Within DFT-PBEsol, Pca2_1 Hf₀.₅Zr₀.₅O₂:(La,Al) with 6.25% La and 6.25% Al on the cation sublattice and 3.12% charge-compensating V_O on the O sublattice (zero stress, one Hf₁₄Zr₁₄La₂Al₂O₆₂ special quasirandom structure (SQS)) (remark: the polar phase is strongly distorted) is found to have a one third of the trace of the static dielectric tensor at fixed strain of 30.1, a static dielectric constant for E ∥ a (long axis), clamped cell of 21.8, an ε_22^S (static) of 28.6 and a static dielectric constant along the polar c axis at fixed strain of 39.9. An H atom (neighbours Ga at 1.60 Å (which has 3 O), Zn at 2.00 Å (3 O), In at 2.40 Å (4 O); nearest O at 2.65 and 2.66 Å) at an O vacancy holding one H (charge +1; as H on metal; the missing O was bonded to 1 In, 1 Ga and 1 Zn; nearest metals Ga at 1.7 Å, Zn at 2.1 Å, In at 2.3 Å, Zn at 2.8 Å and Zn at 3.0 Å) in InGaZnO₄ in the amorphous phase was studied in DFT (r2SCAN) (remark: such values missed their lab check, which had only other elements; a learned potential made the glass), where its electric quadrupole coupling constant C_Q of the ²H nucleus equals 0.070 MHz and its electric-field-gradient (EFG) asymmetry η equals 0.24. Within LAK on r2SCAN geometries, an In atom (bonded to 5 O at 2.05 to 2.15 Å) in amorphous 1:2:1 indium-gallium-zinc oxide (sample 1, generated by quenching, no defect introduced) (remark: such values missed their lab check, which had only other elements; a learned potential made the glass) is found to have an indium-115 quadrupolar coupling C_Q of 74 MHz. the elementary step CH₃* → CH₂* + H* on the Si-terminated (210) surface of HfSi (cell with b < c < a) was studied in optB88-vdW//rev-vdW-DF2 (remark: not checked against measurements), where its reaction energy relative to isolated adsorbed species, without coadsorbate interactions equals -0.16 eV.